(001) Ca2SiO4 surface (space group C2/c), 14.9 Å thick
functional: WC
CBM depth below vacuum: 2.42 eV

(10-11) MgBe2N2 surface (space group P-3m1), 6.8 Å thick
functional: TASK
VBM depth below vacuum: 3.84 eV

Ti4CoIr3As4 (space group P-43m)
functional: PBEsol
direction-averaged hole mass m_h (harmonic mean): 0.513 m_e
G_VRH: 72.97 GPa
Hill-averaged Young's modulus: 193.3 GPa
max. Γ phonon freq. (computed cell): 316.9 cm-1
formation energy referenced to the F-43m phases of TiIrAs and TiCoAs: 16.42 meV per atom
ν_H: 0.325

Zr2AuAg (space group P4mm), neutral Zr-on-Au antisite defect, 32-atom supercell, referenced to the pure elements
functional: r²SCAN+SOC
remark: doubtful: it includes the strain energy of another functional's geometry
formation enthalpy: 2.44 eV

Mg6In2Ga (space group P-62m), neutral Ga self-interstitial, 27-atom host supercell
functional: vdW-DF-cx
electronic density of states near the Fermi level (within about 0.4 eV): 0.327 states/eV per atom

(001) In2Al surface (space group C2/c), 6.7 Å thick
functional: MGGAC
E_vac − E_F: 4.24 eV

MgH6Cu3O6Cl2 (space group P-3m1), neutral Cu vacancy, 36-atom cell
functional: WC
remark: doubtful: the moment doesn't fit the electron count, so bands are partly filled on this k-mesh
calculated largest energy gap near the Fermi level: 2.493 eV
calculated E_gap (HOMO-LUMO): 0.000 eV

(100) Zr2N2O surface (space group I4/mmm), 12.0 Å thick
functional: HSE06
calculated E_gap: 3.10 eV

ilmenite-type ZnTiO3 (space group R-3), (10-11) surface, 4.2 Å film
functional: r2SCAN
E_surf: 0.85 J m-2

Mg14CuAl (space group P-6m2), neutral Mg vacancy defect (next to 2 Al and 10 Mg), 48-atom host supercell
functional: HSE06
electronic density of states near the Fermi level (within about 0.4 eV): 0.303 states/eV per atom

purple plague (AuAl2) (space group Fm-3m), Na substituting for Al, 12.5% Na
functional: rev-vdW-DF2
electronic density of states near the Fermi level (within about 0.4 eV): 0.340 states/eV per atom

(001) Ir8Al surface (space group I4/mmm), 3.8 Å thick
functional: r2SCAN
electronic density of states near the Fermi level (within about 0.2 eV): 1.476 states/eV per atom